First-principles data

crystal, symmetry, case, method, remark, result
Pd, Fm-3m, "in tension along [110], other stresses relaxed", r2SCAN, "a lower, probably false magnetic state was set aside; run without spin, though a magnetic state lies lower at the highest stress", true tensile stress at 1% strain 1.03 GPa; true tensile stress at 2.5% strain 2.08 GPa; true tensile stress at 3.8% strain 2.52 GPa; true tensile stress at 4.4% strain 2.62 GPa; true tensile stress at 5% strain 2.70 GPa; true tensile stress at 7.5% strain 3.35 GPa
tantalum nitride, No. 187, "WC-type phase, preloaded to 2 GPa in hydrostatic tension, then stretched along [21̄1̄0], other stresses kept at their preload values, stress and strain measured from the preloaded state", r2SCAN, -, true tensile stress at 1% strain 5.68 GPa; true tensile stress at 2.5% strain 13.7 GPa; true tensile stress at 5% strain 26.1 GPa; true tensile stress at 7.5% strain 36.2 GPa; true tensile stress at 10% strain 44.7 GPa; true tensile stress at 12.5% strain 51.6 GPa
GaN, P63mc, "wurtzite structure, in uniaxial strain normal to (11-20), lateral lattice held", RPBE, -, true tensile stress at 1.2% strain 3.61 GPa; true tensile stress at 3% strain 8.57 GPa; true tensile stress at 6% strain 15.7 GPa; true tensile stress at 9% strain 21.6 GPa; true tensile stress at 12% strain 26.1 GPa; true tensile stress at 15% strain 29.3 GPa
aluminum nitride, No. 186, "ordered alloy with carbon at a site fraction x = 1/8 on the nitrogen sublattice, wurtzite structure, neutral Al8N7C cell of symmetry Cm, in tension along [0001], other stresses relaxed", RPBE, "the cell distorts with no load, and only one orientation of that was followed", true tensile stress at 1% strain 2.92 GPa; true tensile stress at 2.5% strain 7.61 GPa; true tensile stress at 5% strain 15.4 GPa; true tensile stress at 7.5% strain 22.7 GPa; true tensile stress at 10% strain 28.7 GPa; true tensile stress at 12.5% strain 32.9 GPa
rhodium, No. 225, "under uniaxial tension along [100], all other stress components relaxed", r2SCAN, "run without spin, though a magnetic state lies lower at the highest stress; past the first instability in r2SCAN", true tensile stress at 27.5% strain 36.4 GPa; true tensile stress at 30% strain 36.5 GPa; true tensile stress at 32.5% strain 36.4 GPa; true tensile stress at 35% strain 36.0 GPa; true tensile stress at 37.5% strain 35.3 GPa
tantalum, No. 229, "relaxed [100] tensile loading at a fixed hydrostatic pressure of 4 GPa, with the pressurized crystal as the stress and strain reference", RPBE, -, true tensile stress at 15% strain 13.1 GPa; true tensile stress at 16.6% strain 13.4 GPa; true tensile stress at 17.5% strain 13.3 GPa; true tensile stress at 18.1% strain 13.1 GPa; true tensile stress at 18.8% strain 12.7 GPa; true tensile stress at 20% strain 11.8 GPa
silica, No. 152, "α-quartz structure, uniaxial tension along [101̄0], all other stress components relaxed", PBEsol, -, true tensile stress at 12.5% strain 13.4 GPa; true tensile stress at 15% strain 17.6 GPa; true tensile stress at 17.5% strain 22.0 GPa; true tensile stress at 20% strain 26.5 GPa; true tensile stress at 22.5% strain 31.1 GPa; true tensile stress at 25% strain 35.8 GPa
Ga2O3, C2/m, "β-gallia-type structure, axes b < c < a, β = 104°, in uniaxial strain normal to (100), lateral lattice held", PBEsol, past the first instability in r2SCAN, true tensile stress at 9% strain 13.7 GPa; true tensile stress at 10.5% strain 13.3 GPa; true tensile stress at 12% strain 10.6 GPa